Calculated properties

compound & space group & case & theory & remark & substitutional energy [eV] \\
\hline
Ba2Pd4SbBi3 & No. 21 & Ge substituting for Bi (GeBi) (4-fold site), sublattice concentration 1/9 & GGA-PBEsol & - & -0.20 \\
HfNiAl5 & P4/mmm & Zr substituting for Hf, 1 in 4 & optB88-vdW & doubtful: it includes the strain energy of another functional's geometry & -0.41 \\
ZrNb3V8 & No. 156 & Ta substituting for vanadium (Ta_{V}) (site 2 of 4), sublattice concentration 1/24 & HSE & - & 0.23 \\
Hf2TlC MAX phase & - & Sn substituting for Tl (SnTl), sublattice concentration 1/8 & rMS-RPBEl & doubtful: it includes the strain energy of another functional's geometry & -0.67 \\
Sn4S4Se3Te & No. 8 & Bi substituting for Sn (BiSn) (site 3 of 3), sublattice concentration 1/8 & r²SCAN+D3(BJ)-ATM+SOC & doubtful: it includes the strain energy of another functional's geometry & 1.26 \\
ScAgSn & P63mc & Cd substituting for Sn, 1 in 12 & PET-OMAD-S (machine-learned potential) & - & 1.09 \\
LaVOSe2 & No. 12 & Co substituting for vanadium (Co_{V}) (12-fold site), sublattice concentration 1/6 & HSE & - & 2.42 \\
monoclinic zinc diphosphide & - & Au substituting for Zn (AuZn) (site 2 of 2), sublattice concentration 1/16 & r²SCAN+D3(BJ)+SOC & doubtful & 1.01 \\
TiFePt2 & No. 123 & Ni substituting for Fe (NiFe), sublattice concentration 1/8 & r²SCAN & doubtful & -0.05 \\
Li2LaYTe4 & No. 10 & Zn substituting for Li (ZnLi) (site 2 of 2), sublattice concentration 1/8 & r²SCAN & - & 2.56 \\
Ni3InN & No. 221 & Zn substituting for In (ZnIn), sublattice concentration 1/8 & DFT-LDA & doubtful: it includes the strain energy of another functional's geometry & -0.21 \\
Sc5AgSe8 & No. 119 & Al substituting for Sc (AlSc) (4-fold site), sublattice concentration 1/10 & PET-OMAD-S+D3(BJ) (machine-learned potential) & - & 1.64 \\
MnCo2Al & No. 225 & Zn substituting for Mn (ZnMn), sublattice concentration 1/8 & TM & doubtful: it includes the strain energy of another functional's geometry & 1.02 \\
Sr2AgGa4Ge3 & No. 21 & As substituting for Ge (AsGe) (4-fold site), sublattice concentration 1/9 & r²SCAN & - & -0.13 \\
AlB2-type TiB2 & P6/mmm & Cl substituting for B, 1 in 16 & rev-vdW-DF2 & doubtful: it includes the strain energy of another functional's geometry & 8.07 \\
Co3Al3Si & No. 166 & Ga substituting for Si (GaSi), sublattice concentration 1/4 & GGA-PBEsol & - & 0.39 \\